DFT results

Cs2NaInH6 (Fm-3m) (at 3 GPa) was studied in TPSSh, where its theoretical minimum vertical band gap equals 2.964 eV.